Simulation summary

r2SCAN shifted to the HSE06 gap predicts that hexagonal MnBaS3 (P63/mmc) has a calculated onset above band gap of 0.61 eV, an onset of direct absorption at 10 per μm of 1.72 eV, a direct absorption at 589 nm of 17 per μm and an efficiency of an ideal solar cell 0.5 μm thick by direct absorption of 13.4 %. r2SCAN+rVV10 shifted to the HSE06 gap predicts that monoclinic RhI2Cl (C2/m) has a calculated onset above band gap of 0.47 eV, an onset of direct absorption at 10 per μm of 2.59 eV, a direct absorption at 589 nm of 0.00 per μm and an efficiency of an ideal solar cell 0.5 μm thick by direct absorption of 12.4 %. r2SCAN shifted to the HSE06 gap gives KCu3F8 (C2/m) a calculated onset above band gap of 0.04 eV, an onset of direct absorption at 10 per μm of 3.07 eV, a direct absorption at 589 nm of 0.00 per μm and an efficiency of an ideal solar cell 0.5 μm thick by direct absorption of 7.4 %. r2SCAN+rVV10 shifted to the HSE06 gap predicts that orthorhombic CdCaSrAsP (Cmc21) has a calculated onset above band gap of 0.16 eV, an onset of direct absorption at 10 per μm of 2.53 eV, a direct absorption at 589 nm of 3.3 per μm and an efficiency of an ideal solar cell 0.5 μm thick by direct absorption of 25.1 %. r2SCAN+rVV10 shifted to the HSE06 gap predicts that rhombohedral GaInAsP (R3m) has a calculated onset above band gap of 0.10 eV, an onset of direct absorption at 10 per μm of 2.46 eV, a direct absorption at 589 nm of 4.5 per μm and an efficiency of an ideal solar cell 0.5 μm thick by direct absorption of 19.9 %. r2SCAN+rVV10 shifted to the HSE06 gap predicts that rhombohedral InAcTe2 (R-3m) has a calculated onset above band gap of 1.00 eV, an onset of direct absorption at 10 per μm of 2.73 eV, a direct absorption at 589 nm of 2.1 per μm and an efficiency of an ideal solar cell 0.5 μm thick by direct absorption of 10.1 %. r2SCAN shifted to the HSE06 gap gives tetragonal OsKRb2O4 (I4/mmm) a calculated onset above band gap of 0.97 eV, an onset of direct absorption at 10 per μm of 4.63 eV, a direct absorption at 589 nm of 0.018 per μm and an efficiency of an ideal solar cell 0.5 μm thick by direct absorption of 2.2 %. r2SCAN shifted to the HSE06 gap gives Ca2AgF6 (P42/mnm) a calculated onset above band gap of 0.00 eV, an onset of direct absorption at 10 per μm of 3.28 eV, a direct absorption at 589 nm of 0.00 per μm and an efficiency of an ideal solar cell 0.5 μm thick by direct absorption of 2.5 %.